First-principles data

r2SCAN meta-GGA predicts that In3Ga3P2Sb3As [P1] has an energy of mixing from In3Ga3P2Sb4 and In3Ga3P2As4 in the C222 structure of 7.558 meV/atom.